DFT results

[r2SCAN] interstitial F at the metastable form of the coincidence interface of Al-terminated θ-CuAl2(001) with N-terminated WC-type TaN(0001), most stable site, one solute atom per 1.08 nm², matched at 3:15 surface cells, rotated by 15°, TaN strained by 0.1% and -3.7% (remark: an idealized interface, with no sites tried inside the TaN; the clean interface may be only metastable; a lower structure may exist): minimum F-Al distance from the solute = 1.85 Å, minimum F-Cu distance from the solute = 2.14 Å, Bader charge of the fluorine solute = -0.96 e, atomic volume of the F solute (Voronoi) = 14.2 Å^3
[r2SCAN] interstitial F at the Σ3 (112)[1-10] symmetric tilt grain boundary in CsCl-type NiAl, most stable site, one solute atom per 0.80 nm²: minimum F-Al distance from the solute = 1.75 Å, minimum F-Ni distance from the solute = 2.31 Å, Bader charge of the fluorine solute = -1.04 e, atomic volume of the F solute (Voronoi) = 10.0 Å^3
[r2SCAN] interstitial F at the coincidence interface of Al3Sc(111) with Ta-terminated WC-type TaN(0001), most stable site, one solute atom per 0.87 nm², matched at 1:4 surface cells, rotated by 0°, TaN strained by -1.6% and -1.6% (remark: an idealized interface, with no sites tried inside the TaN): minimum F-Al distance from the solute = 1.88 Å, minimum F-Sc distance from the solute = 2.17 Å, atomic volume of the F solute (Voronoi) = 11.7 Å^3
[r2SCAN] interstitial F at the metastable form of the coincidence interface of IrAl(110) with O-terminated α-quartz SiO2(0001), most stable site, one solute atom per 1.27 nm², matched at 10:6 surface cells, rotated by 0°, SiO2 strained by 1.4% and -0.6% (remark: an idealized interface, with no sites tried inside the SiO2; the partner has distorted; the clean interface may be only metastable; the host has moments that may be an artifact): minimum F-Al distance from the solute = 1.78 Å, Bader charge of the fluorine solute = -0.96 e, atomic volume of the F solute (Voronoi) = 15.3 Å^3